DFT results

## HfZrO4 [Pc], Al on Hf's site next to Y on Zr's site, polar orthorhombic phase, Hf and Zr in alternate (001) planes, charge -2, atom: Y with 8 O at 2.13 to 3.04 Å, part of the defect
PBEsol ΔSCF on r²SCAN geometries results
remark: such values missed their lab check, which had only other elements
core-level Y 3d binding-energy shift (relative to Y on Hf's site at charge -1): -0.04 eV